Computed values

We ran r2SCAN on r2SCAN+rVV10 geometries on a Hf atom (in C8H20HfN2; bonded to 2 N, and to 4 O of the surface) of the adsorbed product of the step O-H* + O-Hf(NEt2)3* → (O)2Hf(NEt2)2* + HNEt2 (earlier: Hf(NEt2)4 binds at O-H and loses NEt2 as HNEt2) on hydroxylated monoclinic HfO2(-111) surface (2.3 terminal OH/nm², 2.3 bridging OH/nm²) (adsorbed at an areal density of 0.76/nm²) (remark: the product may have lower forms) and found that its Bader charge of Hf (ground state) is 2.45 e, its Bader charge of Hf (with the core hole, counting its charge) is 2.52 e and its adsorbate's gain of Bader electrons with the core hole (which overstates the charge transfer) is 0.49.
When a Hf atom (bonded to 4 F, and to 2 O of the surface) of intact adsorbed HfF4 on amorphous SiO2 surface at a coverage of 4.1 OH per nm² (adsorbed at an areal density of 0.69/nm²) is calculated with r2SCAN on r2SCAN+rVV10 geometries (remark: one small patch, and a learned potential made the glass; the surface is metastable, as it has a lower form), the Bader charge of Hf (ground state) is 2.75 e, the Bader charge of Hf (with the core hole, counting its charge) is 3.01 e and the adsorbate's gain of Bader electrons with the core hole (which overstates the charge transfer) is 0.19.
When the N_O-V_O associate in ordered Hf0.5Zr0.5O2 (Pc) (polar o-phase, Hf/Zr on alternating (001) planes, q = +1, first O site: 2 × Hf at 2.04–2.13 Å, 1 × Zr at 2.17 Å, second O site: 2 × Hf at 2.13–2.25 Å, 2 × Zr at 2.13–2.26 Å) is calculated with DFT (r2SCAN), the Bader charge of Hf (one atom 1.9 Å from the defect's centre) is 2.55 e, the Bader charge of Zr (one atom 2.0 Å from the defect's centre) is 2.58 e, the Bader charge of O (one atom 2.5 Å from the defect's centre) is -1.34 e, the Bader charge of O (mean over 2 atoms 2.7 Å from the defect's centre) is -1.33 e, the Bader charge of Hf (one atom 2.7 Å from the defect's centre) is 2.63 e and the Bader charge of O (one atom 2.8 Å from the defect's centre) is -1.33 e.